TaMoN [P4/nmm], Sc substituting for Ta, 1 in 8 by DFT-HSE06 → substitution energy -1.6 eV
NaTlCl4 [I41/a] by DFT-PBEsol → mean electronic relative permittivity 3.635, long-wavelength refractive index (mean over directions) 1.907